DFT results

| crystal | symmetry | case | theory | ionization potential [eV] |
|---|---|---|---|---|
| (11-1) Rb3AlO3 surface | #12 | - | r2SCAN | 2.7 |
| Pb2P2S6 (lead hexathiohypodiphosphate) | #14 | (110) slab | r2SCAN | 6.1 |
| (111) Na2MgSnS4 surface | #10 | - | r2SCAN+rVV10 | 5.7 |
| (010) ZnGaSbTe surface | #31 | - | r2SCAN+rVV10 | 4.8 |
| (010) Mg2CdTe3 surface | #9 | - | r2SCAN | 6.0 |
| Hg2Zn2Se3S | C2 | (10-2) surface | r2SCAN+rVV10 | 5.8 |
| (0001) W2Se3S surface | #194 | - | r2SCAN | 5.3 |
| RbReO4 (rubidium perrhenate) | #60 | (010) slab | r2SCAN | 7.8 |
| (110) Mg2ZnWN4 surface | #31 | - | r2SCAN+rVV10 | 5.2 |
| Sr3MgTa2O9 | P21/c | (10-1) surface | r2SCAN | 4.4 |
| CaVO2 | R-3m | (10-14) surface | r2SCAN+U | 1.9 |
| Al2O3 (aluminum oxide) | #194 | (10-14) slab | r2SCAN | 6.9 |